orthorhombic RbY₂AgS₄ in Cmcm, no. 63 by r2SCAN+rVV10 => me* (DOS) 1.5 m0, NC (300 K) 4.4e+19 cm⁻³, energy offset of the second conduction band from the first 0.00 eV, hole effective mass mp* 0.88 m0, DOS effective mass m*_DOS (holes) 1.2 m0, NV (300 K) 3.3e+19 cm⁻³
tetragonal FrNaF₂ in P4/nmm, no. 129 by r2SCAN => me* (DOS) 0.39 m0, NC (300 K) 6.1e+18 cm⁻³, energy offset of the second conduction band from the first 1.05 eV, hole effective mass mp* 1.9 m0, DOS effective mass m*_DOS (holes) 7.1 m0, NV (300 K) 4.7e+20 cm⁻³
InCrCl2F in P4/mmm by r2SCAN+U => me* (DOS) 1.1 m0, NC (300 K) 3.1e+19 cm⁻³, ΔE to next CB (same spin) 0.48 eV, hole effective mass mp* 0.68 m0, DOS effective mass m*_DOS (holes) 1.8 m0, NV (300 K) 6.1e+19 cm⁻³
triclinic Ca₂PbSi₃O₉ in P1̄, no. 2 by r2SCAN => me* (DOS) 1.5 m0, NC (300 K) 4.4e+19 cm⁻³, energy offset of the second conduction band from the first 0.36 eV, hole effective mass mp* 6.0 m0, DOS effective mass m*_DOS (holes) 8.5 m0, NV (300 K) 6.2e+20 cm⁻³
tetragonal ordered Hf₀.₅Zr₀.₅O₂ in I4₁md, no. 109 by r2SCAN => me* (DOS) 3.2 m0, NC (300 K) 1.4e+20 cm⁻³, energy offset of the second conduction band from the first 0.00 eV, hole effective mass mp* 2.0 m0, DOS effective mass m*_DOS (holes) 2.0 m0, NV (300 K) 7.1e+19 cm⁻³
RbMgRhCl6 in P312 by r2SCAN+rVV10 => me* (DOS) 14 m0, NC (300 K) 1.3e+21 cm⁻³, energy offset of the second conduction band from the first 0.01 eV, hole effective mass mp* 12 m0, DOS effective mass m*_DOS (holes) 14 m0, NV (300 K) 1.3e+21 cm⁻³
K2BaThS4 in P2/m by r2SCAN+rVV10 => me* (DOS) 0.90 m0, NC (300 K) 2.2e+19 cm⁻³, energy offset of the second conduction band from the first 0.88 eV, hole effective mass mp* 1.4 m0, DOS effective mass m*_DOS (holes) 2.2 m0, NV (300 K) 8e+19 cm⁻³
rhombohedral KTl₂TbBr₆ in R3, no. 146 by r2SCAN+rVV10 => me* (DOS) 7.3 m0, NC (300 K) 5e+20 cm⁻³, energy offset of the second conduction band from the first 0.14 eV, hole effective mass mp* 5.6 m0, DOS effective mass m*_DOS (holes) 6.1 m0, NV (300 K) 3.7e+20 cm⁻³